crystal; symmetry; functional; ρ [g/cm³]; average nearest-neighbour interatomic distance [Å]; lattice parameter a [Å]; mean bond length at the Si site for 8-fold coordination [Å]; mean bond length at the Ge site for 8-fold coordination [Å]
ordered CoSi0.25Ge0.75; Im-3m, #229; PBEsol; 8.627; 2.469; 5.703; 2.469; 2.469